DFT results

[DD-r2SCANH with spin-orbit coupling] orthorhombic AsLiO4Rb2 (Cmc2_1, no. 36): excess of the least direct gap over the band gap by DD-r2SCANH = 0.04 eV
[DD-r2SCANH with spin-orbit coupling] triclinic NbS4 (P-1, no. 2): excess of the least direct gap over the band gap by DD-r2SCANH = 0.04 eV
[DD-r2SCANH with spin-orbit coupling] rhombohedral LuTe2Tl (R-3m, no. 166): excess of the least direct gap over the band gap by DD-r2SCANH = 0.98 eV
[DD-r2SCANH with spin-orbit coupling] tetragonal BH4O4Rb (I-4, no. 82): excess of the least direct gap over the band gap by DD-r2SCANH = 0.25 eV
[DD-r2SCANH with spin-orbit coupling] hexagonal ClO2Pa (P6_3/mmc, no. 194): excess of the least direct gap over the band gap by DD-r2SCANH = 0.19 eV
[DD-r2SCANH with spin-orbit coupling] monoclinic ClI2O3S (C2/m, no. 12): excess of the least direct gap over the band gap by DD-r2SCANH = 0.14 eV
[DD-r2SCANH with spin-orbit coupling] triclinic BC3N3Sr2 (P1, no. 1): excess of the least direct gap over the band gap by DD-r2SCANH = 0.24 eV
[DD-r2SCANH with spin-orbit coupling] CaTaBO5 (C2/c): excess of the least direct gap over the band gap by DD-r2SCANH = 0.04 eV
[DD-r2SCANH with spin-orbit coupling] orthorhombic CuHfRbS3 (Cmcm, no. 63): excess of the least direct gap over the band gap by DD-r2SCANH = 0.01 eV
[DD-r2SCANH with spin-orbit coupling] tetragonal AgInMg2Te4 (I-4, no. 82): excess of the least direct gap over the band gap by DD-r2SCANH = 0.00 eV
[DD-r2SCANH] 1T-S2Ti: excess of the least direct gap over the band gap by DD-r2SCANH = 0.47 eV
[DD-r2SCANH with spin-orbit coupling] trigonal AlMo2O8Tl (P-3m1, no. 164): excess of the least direct gap over the band gap by DD-r2SCANH = 0.08 eV
[DD-r2SCANH with spin-orbit coupling] tetragonal Ga2Se4Sr (I422, no. 97): excess of the least direct gap over the band gap by DD-r2SCANH = 0.30 eV
[DD-r2SCANH with spin-orbit coupling] tetragonal BrF5Rb2Si (P4/nmm, no. 129): excess of the least direct gap over the band gap by DD-r2SCANH = 0.00 eV
[DD-r2SCANH with spin-orbit coupling] hexagonal CuKSe (P6_3/mmc, no. 194): excess of the least direct gap over the band gap by DD-r2SCANH = 0.00 eV
[DD-r2SCANH with spin-orbit coupling] hexagonal AcCl2H (P6_3/mmc, no. 194): excess of the least direct gap over the band gap by DD-r2SCANH = 0.37 eV
[DD-r2SCANH] B1 BeO: excess of the least direct gap over the band gap by DD-r2SCANH = 0.32 eV
[DD-r2SCANH with spin-orbit coupling] hexagonal BBaO4Y (P-6, no. 174): excess of the least direct gap over the band gap by DD-r2SCANH = 0.00 eV
[DD-r2SCANH with spin-orbit coupling] orthorhombic CsO3P (C222_1, no. 20): excess of the least direct gap over the band gap by DD-r2SCANH = 0.19 eV
[DD-r2SCANH with spin-orbit coupling] LiYF4 (I41/a): excess of the least direct gap over the band gap by DD-r2SCANH = 0.00 eV
[DD-r2SCANH with spin-orbit coupling] rhombohedral Li2O4W (R-3, no. 148): excess of the least direct gap over the band gap by DD-r2SCANH = 0.02 eV
[DD-r2SCANH with spin-orbit coupling] tetragonal C2CsCu (P4_2/mmc, no. 131): excess of the least direct gap over the band gap by DD-r2SCANH = 0.00 eV
[DD-r2SCANH] Al2Si3O8F2 (Cm): excess of the least direct gap over the band gap by DD-r2SCANH = 0.02 eV
[DD-r2SCANH with spin-orbit coupling] Cd2TeSe (R3m): excess of the least direct gap over the band gap by DD-r2SCANH = 0.00 eV